formula	space group	theory	Sn-site bond length averaged over the 4 nearest neighbours [Å]
monoclinic Sn	C2/m, #12	r2SCAN	2.847